Simulation summary

When Co2Cu2In3Sb3 [P3m1] is calculated with PET-OMat-S (machine-learned potential), the volume is 19.9 Å³ per atom. We ran DFT-r2SCAN on N3TiVZr [P3m1] and found that its volume is 10.1 Å³ per atom.